| Compound | Functional | Reactant Bi-N distance to the leaving group [angstrom] | Total bond order to the leaving ligand (Wiberg-Mayer analysis) | Relaxed force constant of the breaking bond [N/m] | sum of Bader atomic charges over the leaving ligand in the reactant [e] | Electronic dissociation energy with fragments kept at their geometries in the reactant [kJ/mol] |
|---|---|---|---|---|---|---|
| gas-phase reaction BiH2(NCO) → BiH2 + NCO | PBE0-D3(BJ) | 2.141 | 0.71 | 210 | -0.62 | 300 |